Computed values

CH3-functionalized a-SiO2 with 4.1 Si-CH3 sites per nm², O atom (bonded to C and Hf, and to Si of the surface) of intact adsorbed Hf(OMe)4, coverage 0.69 per nm²
functional: r2SCAN+rVV10
remark: one small patch, and a learned potential made the glass
O–C bond length: 1.43 Å
O–Hf bond length: 2.14 Å
adsorbate–surface O–Si bond length: 1.80 Å
perpendicular height above the outermost heavy atom of the adsorbate-free substrate: -1.9 Å